First-principles data

Q: What does r²SCAN give for Zn3In2O6 (R3m) ((0001) plane strained biaxially by -1.5%)?
A: The volume is 12.5 Å³ per atom.